Simulation summary

[r2SCAN] Pd6Pt2Sn (No. 12): Pd 4d contribution to N(EF) in states per eV per Pd atom = 0.93, Pt 5d contribution to N(EF) in states per eV per Pt atom = 1.22, Sn 5s contribution to N(EF) in states per eV per Sn atom = 0.10, Sn 5p contribution to N(EF) in states per eV per Sn atom = 0.19
[r2SCAN] LaHf2Zn9 (No. 166): La 5d contribution to N(EF) in states per eV per La atom = 0.89, La 4f contribution to N(EF) in states per eV per La atom = 0.099, Hf 5d contribution to N(EF) in states per eV per Hf atom = 1.37, Zn 3d contribution to N(EF) in states per eV per Zn atom = 0.013
[r2SCAN] NiAs-type BeTe: Te 5s contribution to N(EF) in states per eV per Te atom = 0.001, Te 5p contribution to N(EF) in states per eV per Te atom = 0.13
[r2SCAN] Ca7Al10 (No. 166): Ca 3d contribution to N(EF) in states per eV per Ca atom = 0.30, Al 3p contribution to N(EF) in states per eV per Al atom = 0.22
[r2SCAN] Sc3Ag2Zn (No. 123): Sc 3d contribution to N(EF) in states per eV per Sc atom = 0.95, Ag 4d contribution to N(EF) in states per eV per Ag atom = 0.062, Zn 3d contribution to N(EF) in states per eV per Zn atom = 0.017
[r2SCAN] ScCo4Ga8 (No. 139): Sc 3d contribution to N(EF) in states per eV per Sc atom = 0.70, Co 3d contribution to N(EF) in states per eV per Co atom = 1.15, Ga 4s contribution to N(EF) in states per eV per Ga atom = 0.027, Ga 4p contribution to N(EF) in states per eV per Ga atom = 0.23
[r2SCAN] Hf4C2BiSb (No. 187): Hf 5d contribution to N(EF) in states per eV per Hf atom = 0.48, C 2p contribution to N(EF) in states per eV per C atom = 0.069, Bi 6s contribution to N(EF) in states per eV per Bi atom = 0.025, Bi 6p contribution to N(EF) in states per eV per Bi atom = 0.43, Sb 5s contribution to N(EF) in states per eV per Sb atom = 0.016, Sb 5p contribution to N(EF) in states per eV per Sb atom = 0.52
[r2SCAN] Ca2Au5Si3 (No. 36): Ca 3d contribution to N(EF) in states per eV per Ca atom = 0.30, Au 5d contribution to N(EF) in states per eV per Au atom = 0.10, Si 3p contribution to N(EF) in states per eV per Si atom = 0.47
[r2SCAN] CaAuGa (No. 187): Ca 3d contribution to N(EF) in states per eV per Ca atom = 0.29, Au 5d contribution to N(EF) in states per eV per Au atom = 0.084, Ga 4s contribution to N(EF) in states per eV per Ga atom = 0.045, Ga 4p contribution to N(EF) in states per eV per Ga atom = 0.71
[r2SCAN+rVV10] La6Sb3P2Te (No. 12): La 5d contribution to N(EF) in states per eV per La atom = 0.33, La 4f contribution to N(EF) in states per eV per La atom = 0.040, Sb 5s contribution to N(EF) in states per eV per Sb atom = 0.001, Sb 5p contribution to N(EF) in states per eV per Sb atom = 0.068, P 3p contribution to N(EF) in states per eV per P atom = 0.046, Te 5s contribution to N(EF) in states per eV per Te atom = 0.001
[r2SCAN] ZrTa2Mn9 (R-3m): Zr 4d contribution to N(EF) in states per eV per Zr atom = 0.59, Ta 5d contribution to N(EF) in states per eV per Ta atom = 0.77, Mn 3d contribution to N(EF) in states per eV per Mn atom = 0.47
[r2SCAN+rVV10] La3IrSb (Pnma): La 5d contribution to N(EF) in states per eV per La atom = 0.62, La 4f contribution to N(EF) in states per eV per La atom = 0.056, Ir 5d contribution to N(EF) in states per eV per Ir atom = 0.14, Sb 5s contribution to N(EF) in states per eV per Sb atom = 0.011, Sb 5p contribution to N(EF) in states per eV per Sb atom = 0.094
[r2SCAN] La3Ag4Si2 (No. 12): La 5d contribution to N(EF) in states per eV per La atom = 0.47, La 4f contribution to N(EF) in states per eV per La atom = 0.057, Ag 4d contribution to N(EF) in states per eV per Ag atom = 0.024, Si 3p contribution to N(EF) in states per eV per Si atom = 0.18
[r2SCAN] NbRuRhIr (No. 47): Nb 4d contribution to N(EF) in states per eV per Nb atom = 0.32, Ru 4d contribution to N(EF) in states per eV per Ru atom = 1.05, Rh 4d contribution to N(EF) in states per eV per Rh atom = 0.52, Ir 5d contribution to N(EF) in states per eV per Ir atom = 0.53
[r2SCAN] Y2Pd4ZnGe3 (No. 115): Y 4d contribution to N(EF) in states per eV per Y atom = 0.72, Pd 4d contribution to N(EF) in states per eV per Pd atom = 0.28, Zn 3d contribution to N(EF) in states per eV per Zn atom = 0.011, Ge 4s contribution to N(EF) in states per eV per Ge atom = 0.027, Ge 4p contribution to N(EF) in states per eV per Ge atom = 0.44
[r2SCAN] La2Pd2Au (No. 127): La 5d contribution to N(EF) in states per eV per La atom = 1.14, La 4f contribution to N(EF) in states per eV per La atom = 0.11, Pd 4d contribution to N(EF) in states per eV per Pd atom = 0.12, Au 5d contribution to N(EF) in states per eV per Au atom = 0.10